Simulation summary

Calculations on WBSe2S [P3m1] with HSE06+D3 yield a net magnetization of 0.0 μ_B/atom. Calculations on Li6TeS2 [P-3m1] with HSE06+D3 yield a net magnetization of 0.0 μ_B/atom. Calculations on Au3Ag2Cu [P4/mmm] with DFT-r2SCAN yield a net magnetization of 0.0 μ_B/atom. Calculations on hexagonal perovskite Nb4Ba5O15 with DFT-HSE06 yield a net magnetization of 0.0 μ_B/atom. Calculations on Nb2ZrGe6 [C222] with DFT-r2SCAN yield a net magnetization of 0.0 μ_B/atom. Calculations on CrBS3 [R-3c] with r²SCAN+rVV10 yield a net magnetization of 0.0 μ_B/atom. With DFT-r2SCAN, we obtain for AgCu3 [P4/nmm] a net magnetization of 0.0 μ_B/atom. Calculations on CdMgGeO4 [Pnma] with DFT-HSE06 yield a net magnetization of 0.0 μ_B/atom. Calculations on Ga4SbSi3P3N12 [P-43n] with DFT-r2SCAN yield a net magnetization of 0.0 μ_B/atom. Calculations on NiCo2P2O8 [C2/m] with r²SCAN+U yield a net magnetization of 0.0 μ_B/atom. With DFT-r2SCAN, we obtain for TiS [I41md] a net magnetization of 0.0 μ_B/atom. With r²SCAN+rVV10, we obtain for 1T-SnSe2 [P-3m1] a net magnetization of 0.0 μ_B/atom. With DFT-r2SCAN, we obtain for Sc2MgO4 [Imma] a net magnetization of 0.0 μ_B/atom. With DFT-r2SCAN, we obtain for Rh3Co2Fe3 [R-3m] a net magnetization of 2.1 μ_B/atom. With DFT-r2SCAN, we obtain for Al3Be5B4 [P-43m] a net magnetization of 0.0 μ_B/atom. Calculations on Pb6Tl2ThBa3 [P-3m1] with r²SCAN+rVV10 yield a net magnetization of 0.0 μ_B/atom.